| formula | symmetry | method | remark | energy of mixing from In2GaAl2N5 and Sc2GaAl2N5 in the I-4m2 structure [meV/atom] |
|---|---|---|---|---|
| ScInGaAl2N5 | C2221 | MS0 | doubtful: it includes the strain energy of another functional's geometry | -13.19 |